PdCuP [P-62m]; PET-OMat-S (machine-learned potential); formation energy per atom -0.18 eV/atom
β-Ga2O3; PBEsol (remark: doubtful: it includes the strain energy of another functional's geometry); formation energy per atom -1.88 eV/atom; vs measured: formation enthalpy -1079.5 kJ/mol
Ga2PBr [P4/mmm]; PBE; formation energy per atom 0.07 eV/atom
CuCd2Al [Pm]; PBE (remark: doubtful: it includes the strain energy of another functional's geometry); formation energy per atom 0.04 eV/atom
LuNbO4 [P21]; PBE (remark: doubtful: it includes the strain energy of another functional's geometry); formation energy per atom -3.15 eV/atom
Cu2PbSiO4 [Pmmm]; SevenNet-0 (machine-learned potential) (remark: doubtful: it includes the strain energy of another functional's geometry); formation energy per atom -0.89 eV/atom
Ga2AlBN4 [P-6m2]; r2SCAN (remark: doubtful: it includes the strain energy of another functional's geometry); formation energy per atom -0.08 eV/atom
In2GaAs3 [P3m1]; PET-MAD-S 1.6 (machine-learned potential); formation energy per atom -0.38 eV/atom
RuIrCo [P3m1]; MACE-MPA-0 (machine-learned potential); formation energy per atom 0.10 eV/atom
WReSe2Te2 [P3m1]; PBE (remark: doubtful: it includes the strain energy of another functional's geometry); formation energy per atom -0.03 eV/atom
Ba3SrCrO6 [C2/c]; PBE+U; formation energy per atom -2.81 eV/atom
orthorhombic NiSi [Pnma]; r2SCAN; formation energy per atom -0.48 eV/atom; vs measured: formation enthalpy -20.6 kcal/mol (298 K)
CaZnO2 [C2/m]; r2SCAN (remark: doubtful: it includes the strain energy of another functional's geometry); formation energy per atom -2.36 eV/atom
KBiSn2O6 [P4/mmm]; MACE-MPA-0 (machine-learned potential); formation energy per atom -1.61 eV/atom
Ga2InP2As [Imm2]; PET-OMat-S (machine-learned potential); formation energy per atom -0.32 eV/atom
Ge5S3Te2 [I4/mmm]; LDA; formation energy per atom -0.17 eV/atom
WC-type CrC [P-6m2]; PBEsol; formation energy per atom -0.14 eV/atom
NbZrGe2Si8 [Amm2]; r2SCAN; formation energy per atom 0.09 eV/atom
MgTa11Si8 [P4/m]; AM05 (remark: doubtful: it includes the strain energy of another functional's geometry); formation energy per atom -0.60 eV/atom
Ba3CaP2O [P4/mmm]; r2SCAN (remark: doubtful: it includes the strain energy of another functional's geometry); formation energy per atom -1.44 eV/atom
Co8GeSi3 [Pm]; PBEsol; formation energy per atom -0.45 eV/atom
Fe4Pd [Fmmm]; LDA (remark: doubtful: it includes the strain energy of another functional's geometry); formation energy per atom 0.11 eV/atom
β-Sn3N4; PBEsol (remark: doubtful: it includes the strain energy of another functional's geometry); formation energy per atom 0.22 eV/atom
NaAgCl2 [P-3m1]; r2SCAN; formation energy per atom -1.35 eV/atom
CrWO5 [P4/n]; PBE+U; formation energy per atom -1.94 eV/atom
InGa2Al3N6 [Pm]; MACE-MPA-0 (machine-learned potential); formation energy per atom -0.86 eV/atom
Ti2SnO6 [C222]; SevenNet-l3i5 (machine-learned potential); formation energy per atom -2.45 eV/atom
CoRu [P4/mmm]; PET-OMat-S (machine-learned potential); formation energy per atom 0.18 eV/atom
Pb3SnTi2O9 [P4/mmm]; MACE-MPA-0 (machine-learned potential); formation energy per atom -2.12 eV/atom
AlB7N8 [P-6m2]; vdW-DF2 (remark: doubtful: it includes the strain energy of another functional's geometry); formation energy per atom -1.12 eV/atom
VSi [Amm2]; MACE-MPA-0 (machine-learned potential) (remark: doubtful: it relaxed to a cell whose proportions differ from the given one's by over 8%); formation energy per atom -0.32 eV/atom
CaZrTa2O8 [C2]; MACE-MPA-0 (machine-learned potential); formation energy per atom -3.22 eV/atom